Computed values

Compound  Symmetry  Functional  r2SCAN gap with SOC [eV]
YBaON  Pca21, #29  r2SCAN + spin-orbit coupling  2.19
W2RuSe4  P-1, #2  r2SCAN + spin-orbit coupling  0.61
PtTeICl  P21/m, #11  r2SCAN + spin-orbit coupling  0.29
In3CsO5  Pnma, #62  r2SCAN + spin-orbit coupling  2.15
BaO2  P21/c, #14  r2SCAN + spin-orbit coupling  3.17
YRbSi2O6  C2/c, #15  r2SCAN + spin-orbit coupling  5.75
HfRaF6  R-3m, #166  r2SCAN + spin-orbit coupling  7.78
YSF  R-3m, #166  r2SCAN + spin-orbit coupling  2.75
K5HF4  R-3m, #166  r2SCAN + spin-orbit coupling  3.89
Sr3Se3O8Cl2  Pnma, #62  r2SCAN + spin-orbit coupling  3.98
CaMo2O7  P21  r2SCAN + spin-orbit coupling  3.98
Ge2O3F2  P-1, #2  r2SCAN + spin-orbit coupling  2.26